Simulation summary

SiO₂-covered Si(111), O atom (bonded to 2 Si at 1.60 to 1.65 Å with an angle of 151°; 3.9 Å from the defect's centre; 0.9 Å into the amorphous SiO2 from the interface) at a Si dangling bond (backed by three Si, a centre of the Pb family) (charge 0; spin moment 1 μB; 0.8 Å into the Si from the interface) in a stack | r2SCAN ΔSCF on HSE06 geometries (remark: atoms' shifts narrowly missed their lab check; one small model of the interface; the mean of any spin-split line) | ΔBE(O 1s) vs. the interior mean of defect-free amorphous SiO₂: -0.92 eV
TMS-functionalized α-cristobalite SiO₂(101) with 2.4 O-TMS and 2.4 OH per nm², O atom (in N2O; bonded to N, and to Si of the surface) of reacted N2O (turned into CH3N2O (with CH3 from the slab, on Si)), coverage 0.61 per nm² | HSE06 ΔSCF on r2SCAN+rVV10 geometries (remark: not checked against measurements; one of several forms of this termination; other products may be lower) | ΔEB(O 1s) relative to N-bonded O in N₂O gas: -4.26 eV
bare (010) surface of NiSi (space group Pnma, b < a and b < c), O atom (bonded to C and Si, and to Si of the surface) of intact adsorbed SiMe3(OMe), coverage 0.89 per nm² | RPBE ΔSCF on r2SCAN+rVV10 geometries (remark: not checked against measurements; the thin slab distorts; the surface is metastable, as it has a lower form) | core-level O 1s binding-energy shift (relative to O bonded to C and Si in gaseous SiMe3(OMe), after adding the adsorbate-free surface's work function): 0.80 eV
α-Al₂O₃ [R-3c], H in an interstitial position complexed with Ga on the Al site, charge +1, atom: O with 1 H at 1.00 Å, 3 Al at 1.91 to 2.17 Å and 1 Ga at 2.28 Å, 1.0 Å from the defect | HSE06 ΔSCF on r2SCAN geometries (remark: such values missed their lab check) | O 1s XPS chemical shift relative to the defect-free host: 2.39 eV
a-InGaZnO₄ (low density, 4.75 g/cc), O atom (of those within 4 Å) whose 1s level changes most at an O vacancy (charge 0) | r2SCAN ΔSCF (remark: not checked against measurements; a learned potential made the glass; some sites aren't minima in HSE06; some sites include a lasting rearrangement of the glass) | ΔEB(O 1s) relative to the O average in the defect-free film (mean of 30 sites): -0.19 eV | O 1s core-level binding energy shift relative to the O average in the defect-free film (minimum over 30 sites): -1.01 eV | highest of 30 site-resolved oxygen 1s binding-energy shifts, with the oxygen mean in the defect-free film taken as zero: 0.66 eV | site-to-site variation (1σ) in the O 1s core-level shift across 30 sites: 0.47 eV | chemical shift of the O 1s binding energy with respect to its average in the defect-free film, averaged over the 5 O atoms bound to 2 In and 1 Ga: -0.30 eV | chemical shift of the O 1s binding energy with respect to its average in the defect-free film, averaged over the 5 O atoms bound to 2 In and 1 Zn: -0.50 eV
amorphous In-Ga-O with In:Ga = 3:1, O atom (neighbours In at 2.18 Å (which has 5 O), In at 2.20 Å (6 O), In at 2.22 Å (5 O), In at 2.40 Å (6 O); 2.4 Å from the defect) at an O vacancy holding one H (charge +1; as H on metal; the missing O was bonded to 4 In; nearest metals In at 2.0 Å, In at 2.4 Å, In at 2.5 Å, In at 2.6 Å and In at 3.2 Å) | r2SCAN ΔSCF (remark: not checked against measurements; a learned potential made the glass; without the cell's charged background, about 0.2 eV higher per unit of positive charge) | EB(O 1s) − ⟨EB(O 1s, defect-free film)⟩: -0.12 eV
O-precovered Ru(0001) (0.25 ML, hcp sites, 2×2), O atom (in ClMoO2; bonded to Mo, and to Ru of the surface) of the adsorbed product of the step MoO2Cl2 → MoO2Cl* + Cl*, coverage 0.99 per nm² | PBEsol ΔSCF on r2SCAN+rVV10 geometries (remark: not checked against measurements; the product may have lower forms) | O 1s binding energy plus the adsorbate-free surface's work function minus the 1s binding energy of O bonded to Mo in gaseous MoO₂Cl₂: -2.82 eV
amorphous SiO₂ on the (010) surface of β-Ga₂O₃, O atom (bonded to 3 Ga at 1.79 to 1.94 Å; 1.0 Å into the β-Ga2O3 from the interface) in a stack | PBEsol ΔSCF on HSE06 geometries (remark: atoms' shifts narrowly missed their lab check; one small model of the interface) | O 1s core-level shift relative to the mean binding energy inside the β-Ga₂O₃: -0.57 eV | initial-state part of the O 1s shift (relative to the mean line inside the β-Ga2O3): -0.74 eV | final-state (screening) part of the O 1s shift (relative to the mean line inside the β-Ga2O3): 0.17 eV
rhombohedral perovskite LaAlO₃, H in an interstitial position, charge -1, atom: O with 2 Al at 1.92 Å and 4 La at 2.45 to 2.95 Å, 2.1 Å from the defect | PBEsol ΔSCF on r2SCAN geometries (remark: such values missed their lab check) | O 1s XPS chemical shift relative to the defect-free host: -0.31 eV
monoclinic HfO2 [P21/c], Sc on Hf's site, charge -1, atom: O with 2 Hf at 2.02 to 2.10 Å and 1 Sc at 2.06 Å, 2.1 Å from the defect | r2SCAN ΔSCF (remark: such values missed their lab check) | O 1s binding energy shift with respect to the corresponding site in the pristine bulk: -0.56 eV | O 1s BE shift referenced to the mean over O sites in the pristine host: -0.80 eV | initial-state term of ΔEB(O 1s) (defective minus perfect crystal, same site): -0.51 eV | final-state term of the O 1s CLS (referenced to the equivalent site in the defect-free bulk): -0.05 eV
(001)-oriented anatase TiO₂ after surface hydroxylation (4.7 × 10¹⁴ terminal OH groups/cm²), O atom (in C9H21O6Ti; bonded to C and O; accepting an H bond from O) of the adsorbed product of the step O-Ti(OiPr)3* + O3 → O-Ti(OiPr)2(OCMe2-OOOH)* (earlier: Ti(OiPr)4 binds at O-H and loses OiPr as iPrOH), coverage 0.78 per nm² | r2SCAN ΔSCF on r2SCAN+rVV10 geometries (remark: not checked against measurements; the real surface's full reconstruction is left out; the product may have lower forms) | O 1s BE shift (reference: O attached to O in O₃ vapor): -3.53 eV | oxygen 1s binding energy shift excluding final-state relaxation (measured from O bonded to one neighbouring O in O₃ vapour): -1.01 eV | final-state relaxation contribution to the O 1s chemical shift referenced to O bonded to O in the free O₃ molecule: -2.52 eV
non-crystalline Al₂O₃ on top of a single MoS₂ monolayer, O atom (bonded to 1 S at 1.53 Å and 1 Al at 1.87 Å with an angle of 149°; 0.0 Å from the defect's centre; 0.2 Å into the amorphous Al2O3 from the interface) at an O dangling bond (backed by one Al) (charge +1; 0.2 Å into the amorphous Al2O3 from the interface) in a stack | PBEsol ΔSCF on HSE06+D3(BJ) geometries (remark: atoms' shifts narrowly missed their lab check; one small model of the interface; atoms move off their sites) | ΔBE (O 1s, same atom, with defect minus without): 0.81 eV | O 1s core-level shift in the initial-state approximation, with respect to the same atom in the absence of the defect: 2.09 eV | final-state component of the O 1s CLS vs. the same atom in the defect-free cell: -1.28 eV
bare NiAl(110), O atom (bonded to H and O, and to Al of the surface) of intact adsorbed H2O2, coverage 1.08 per nm² | PBEsol ΔSCF on r2SCAN+rVV10 geometries (remark: not checked against measurements; at best metastable, as a reacted form is lower) | O 1s CLS (ref. O bonded to H and O in gaseous H₂O₂, work function of the adsorbate-free surface added): -2.86 eV
amorphous Ga-Zn-O with Ga:Zn = 2:1, O atom (neighbours Ga at 1.85 Å (which has 4 O), Ga at 1.87 Å (3 O), Zn at 2.17 Å (6 O); 2.92 Å from the defect) at an O vacancy (charge 0; the missing O was bonded to 2 Ga and 1 Zn; nearest metals Ga at 1.5 Å, Ga at 1.7 Å, Zn at 2.2 Å, Ga at 3.2 Å and Ga at 3.3 Å) | HSE06 ΔSCF on r2SCAN geometries (remark: not checked against measurements; a learned potential made the glass) | EB(O 1s) − ⟨EB(O 1s, defect-free film)⟩: -0.58 eV
GeO₂-covered Ge(001), O atom (bonded to 2 Ge at 1.73 to 1.74 Å with an angle of 128°; 4.8 Å into the amorphous GeO2 from the interface) in a stack | r2SCAN ΔSCF on HSE06 geometries (remark: atoms' shifts narrowly missed their lab check; one small model of the interface) | oxygen 1s binding energy minus its average over the interior of the amorphous GeO₂ layer: 0.25 eV
non-crystalline In–Ga–Zn oxide with [In]:[Ga]:[Zn] = 10:1:1, O atom (of a hydroxyl; neighbours In at 2.20 Å (which has 5 O), In at 2.22 Å (6 O), In at 2.25 Å (5 O); H at 0.971 Å; 0.97 Å from the defect) at interstitial H (charge -1; as a hydroxyl; nearest metals In at 2.4 Å, In at 2.5 Å, In at 2.5 Å, In at 2.6 Å and In at 3.1 Å) | r2SCAN ΔSCF (remark: a learned potential made the glass; it may ionize in a larger cell; metals trap two of the electrons, and in HSE06 such forms are almost never as stable as charge +1; includes a lasting rearrangement of the glass; without the cell's charged background, about 0.2 eV higher per unit of positive charge) | EB(O 1s) − ⟨EB(O 1s, defect-free film)⟩: 2.20 eV